Calculations on WO2I adsorbed on W(110) with rev-vdW-DF2 (remark: some starts fell apart, so it may be short-lived) yield a shortest bond from adsorbate W to surface W of 2.49 Å, a shortest bond from adsorbate I to surface W of 2.93 Å, a shortest bond from adsorbate O to surface W of 2.04 Å, a W-I bond length within the adsorbate of 2.85 Å and a longest W-O bond length within the adsorbate of 1.94 Å.